Simulation summary

We ran r2SCAN on NpAsS (space group P4/nmm) and found that its ρ is 8.87 g/cm3 and its cohesive energy Ec is 5.00 eV atom⁻¹. We ran r²SCAN+rVV10 on thallium chloride (TlCl) (space group Pm-3m, cubic) and found that its ρ is 7.29 g/cm3, its decomposition energy ΔEd (compound minus competing phases) is -215 meV/atom and its cohesive energy Ec is 3.05 eV atom⁻¹. In the lab, TlCl (Pm-3m) shows a density of 7 g/cm³ (cubic, 293 K) and a cohesive energy of 508 kJ/mol (heats of formation). We ran PBE on BaVS3 (space group Cmc21) and found that its ρ is 4.24 g/cm3, its decomposition energy ΔEd (compound minus competing phases) is -15 meV/atom, its cohesive energy Ec is 4.69 eV atom⁻¹ and its N(EF) is 0.52 per eV per atom. In the lab, BaVS3 (hexagonal, P63/mmc) shows a density of 4.28 g/cm³ (X-ray diffraction). We ran r2SCAN on CaCu3O4 (space group Pm-3n, cubic) and found that its ρ is 5.74 g/cm3, its decomposition energy ΔEd (compound minus competing phases) is -17 meV/atom and its cohesive energy Ec is 4.54 eV atom⁻¹.